W₄TcP₅ (space group P6̄m2), (101̄3) surface plane / PET-MAD / energy of the N₂ dissociation transition state, optimised and evaluated with a machine-learned interatomic potential 0.26 eV / non-dissociative N₂ adsorption energy for structures optimised and evaluated with a machine-learning interatomic potential -1.62 eV / E_ads(dissociated N₂, adjacent fragments, MLIP//MLIP) -0.75 eV
CaPtSi (space group I4₁md), (112) surface plane / PET-MAD / energy of the N₂ dissociation transition state, optimised and evaluated with a machine-learned interatomic potential 1.70 eV / non-dissociative N₂ adsorption energy for structures optimised and evaluated with a machine-learning interatomic potential -0.20 eV / E_ads(dissociated N₂, adjacent fragments, MLIP//MLIP) -0.97 eV
Mo₄ReP₅ (space group Amm2), (001) surface plane / PET-MAD / energy of the N₂ dissociation transition state, optimised and evaluated with a machine-learned interatomic potential 0.61 eV / non-dissociative N₂ adsorption energy for structures optimised and evaluated with a machine-learning interatomic potential -1.16 eV / E_ads(dissociated N₂, adjacent fragments, MLIP//MLIP) -0.69 eV
Li3Ca3Cu2P2 (space group R3m), (0001) surface / PET-MAD / energy of the N₂ dissociation transition state, optimised and evaluated with a machine-learned interatomic potential 1.17 eV / non-dissociative N₂ adsorption energy for structures optimised and evaluated with a machine-learning interatomic potential -0.49 eV / E_ads(dissociated N₂, adjacent fragments, MLIP//MLIP) -0.46 eV